ωB97X-D3(BJ) predicts that gaseous Ta(NtBu)(NEtMe)2⁺ (singlet, rearranged, cation of: (tert-butylimido)bis(ethylmethylamido)tantalum) has a zero-point vibrational energy of 9.528 eV.
ωB97X-D3(BJ) gives gaseous TaF3Cl2⁺ (doublet, cation of: dichlorotrifluorotantalum) a zero-point vibrational energy of 0.258 eV, a smallest harmonic wavenumber of 28 1/cm and a highest vibrational frequency in the harmonic approximation of 786 1/cm.
ωB97X-D3(BJ) gives gaseous PdCl2(PMe3)⁻ (doublet, anion of: dichloro(trimethylphosphine)palladium) a zero-point vibrational energy of 3.168 eV.
ωB97X-D3(BJ) predicts that gaseous InMe2(SiMe3)⁻ (doublet, anion of: dimethyl(trimethylsilyl)indium) has a zero-point vibrational energy of 4.902 eV.
ωB97X-D3(BJ) gives gaseous As(CF3)⁻ (doublet, anion of: (trifluoromethyl)arsenic) a zero-point vibrational energy of 0.342 eV, a smallest harmonic wavenumber of 143 1/cm and a highest vibrational frequency in the harmonic approximation of 1096 1/cm.
ωB97X-D3(BJ) gives gaseous CoHCl⁻ (triplet, anion of: chlorohydridocobalt) a zero-point vibrational energy of 0.170 eV.
ωB97X-D3(BJ) gives gaseous GaCl2(OPh)⁺ (doublet, cation of: dichloro(phenoxo)gallium) a zero-point vibrational energy of 2.658 eV.
ωB97X-D3(BJ) predicts that gaseous Zr(SH)3⁺ (singlet, cation of: tris(sulfanyl)zirconium) has a zero-point vibrational energy of 0.726 eV, a smallest harmonic wavenumber of 69 1/cm and a highest vibrational frequency in the harmonic approximation of 2688 1/cm.
ωB97X-D3(BJ) predicts that gaseous ReOBr⁺ (quartet, cation of: bromooxorhenium) has a zero-point vibrational energy of 0.099 eV.
ωB97X-D3(BJ) predicts that gaseous InMe(NCO) (name: (isocyanato)(methyl)indium) has a zero-point vibrational energy of 1.302 eV, a smallest harmonic wavenumber of 29 1/cm and a highest vibrational frequency in the harmonic approximation of 3201 1/cm.
ωB97X-D3(BJ) gives gaseous Sb(SiH3)⁻ (doublet, anion of: (silyl)antimony) a zero-point vibrational energy of 0.639 eV, a smallest harmonic wavenumber of 341 1/cm and a highest vibrational frequency in the harmonic approximation of 2118 1/cm.
ωB97X-D3(BJ) gives gaseous RhCl(PF3)⁻ (doublet, anion of: chloro(trifluorophosphine)rhodium) a zero-point vibrational energy of 0.298 eV, a smallest harmonic wavenumber of 55 1/cm and a highest vibrational frequency in the harmonic approximation of 851 1/cm.
ωB97X-D3(BJ) predicts that gaseous Rh(allyl)(CO)2 (name: (allyl)dicarbonylrhodium) has a zero-point vibrational energy of 2.392 eV.
ωB97X-D3(BJ) gives gaseous GaMe2⁺ (singlet, cation of: dimethylgallium) a zero-point vibrational energy of 1.965 eV.
ωB97X-D3(BJ) predicts that gaseous GeMeBr⁺ (doublet, cation of: bromo(methyl)germanium) has a zero-point vibrational energy of 0.997 eV, a smallest harmonic wavenumber of 79 1/cm and a highest vibrational frequency in the harmonic approximation of 3211 1/cm.
ωB97X-D3(BJ) gives gaseous GeF4 (name: germanium tetrafluoride) a zero-point vibrational energy of 0.269 eV, a smallest harmonic wavenumber of 197 1/cm and a highest vibrational frequency in the harmonic approximation of 799 1/cm.
ωB97X-D3(BJ) gives gaseous CCl3I (name: trichloroiodomethane) a zero-point vibrational energy of 0.248 eV, a smallest harmonic wavenumber of 176 1/cm and a highest vibrational frequency in the harmonic approximation of 819 1/cm.
ωB97X-D3(BJ) predicts that gaseous CuO2 (name: copper dioxide) (remark: a ground state's spin is unsure) has a zero-point vibrational energy of 0.098 eV.
ωB97X-D3(BJ) predicts that gaseous Me2NNH2⁺ (doublet, cation of: 1,1-dimethylhydrazine) has a zero-point vibrational energy of 2.994 eV.
ωB97X-D3(BJ) gives gaseous WCl3(NH2)⁻ (quartet, anion of: amidotrichlorotungsten) a zero-point vibrational energy of 0.786 eV, a smallest harmonic wavenumber of 66 1/cm and a highest vibrational frequency in the harmonic approximation of 3650 1/cm.
ωB97X-D3(BJ) predicts that gaseous SnMe(CF3)⁻ (doublet, anion of: methyl(trifluoromethyl)tin) has a zero-point vibrational energy of 1.289 eV.
ωB97X-D3(BJ) gives gaseous GaF2(OH)⁻ (doublet, anion of: difluoro(hydroxo)gallium) a zero-point vibrational energy of 0.441 eV, a smallest harmonic wavenumber of 144 1/cm and a highest vibrational frequency in the harmonic approximation of 3871 1/cm.
ωB97X-D3(BJ) gives gaseous Mo(PhEt)(CO)3⁺ (doublet, cation of: tricarbonyl(ethylbenzene)molybdenum) a zero-point vibrational energy of 5.055 eV.
ωB97X-D3(BJ) gives gaseous Pd(OAc)2 (name: bis(acetato)palladium) a zero-point vibrational energy of 2.836 eV.
ωB97X-D3(BJ) predicts that gaseous SbO2(OH)⁻ (doublet, anion of: hydroxodioxoantimony) has a zero-point vibrational energy of 0.481 eV, a smallest harmonic wavenumber of 204 1/cm and a highest vibrational frequency in the harmonic approximation of 3843 1/cm.
ωB97X-D3(BJ) gives gaseous LaH3 (name: lanthanum trihydride) a zero-point vibrational energy of 0.341 eV.
ωB97X-D3(BJ) predicts that gaseous MoO2ClBr (name: bromochlorodioxomolybdenum) has a zero-point vibrational energy of 0.252 eV, a smallest harmonic wavenumber of 103 1/cm and a highest vibrational frequency in the harmonic approximation of 1111 1/cm.
ωB97X-D3(BJ) gives gaseous ZrI4⁺ (doublet, cation of: zirconium tetraiodide) a zero-point vibrational energy of 0.078 eV, a smallest harmonic wavenumber of 33 1/cm and a highest vibrational frequency in the harmonic approximation of 322 1/cm.
ωB97X-D3(BJ) predicts that gaseous GeMe3 (name: trimethylgermanium) has a zero-point vibrational energy of 2.973 eV.
ωB97X-D3(BJ) gives gaseous SH(OEt) (name: ethoxohydridosulfur) a zero-point vibrational energy of 2.178 eV.
ωB97X-D3(BJ) gives gaseous TaCl(NH2)⁺ (triplet, cation of: amidochlorotantalum) (remark: a ground state's spin is unsure) a zero-point vibrational energy of 0.709 eV, a smallest harmonic wavenumber of 110 1/cm and a highest vibrational frequency in the harmonic approximation of 3581 1/cm.
ωB97X-D3(BJ) gives gaseous AuCl(C2H4)⁻ (doublet, anion of: chloro(ethylene)gold) a zero-point vibrational energy of 1.400 eV, a smallest harmonic wavenumber of 82 1/cm and a highest vibrational frequency in the harmonic approximation of 3223 1/cm.